Simulation summary

* gaseous BH2(NH3)⁻, singlet, in loosely held pieces, anion of: amminedihydridoboron: ωB97X-D3(BJ) shortest d(B–H) 1.212 Å, B–N distance 1.377 Å
* gaseous BH3(NCMe)⁺, doublet, cation of: (acetonitrile)trihydridoboron: ωB97X-D3(BJ) smallest boron–hydrogen internuclear separation (central atom to ligand) 1.177 Å, max. central atom-ligand distance d(B-H) 1.276 Å, B–N distance 1.481 Å, narrowest H–B–H angle 52 °, maximum H-B-H angle 121 °, smallest H–B–N valence angle 111 °